First-principles data

When Ga6RhSr2 (P-3m1) is calculated with DFT (r2SCAN), the interband ε2 (0.5 eV) is 73, the interband ε2 (0.75 eV) is 61, the interband ε2 (1 eV) is 58, the interband ε2 (1.25 eV) is 48, the interband ε2 (1.5 eV) is 34 and the interband ε2 (2 eV) is 18.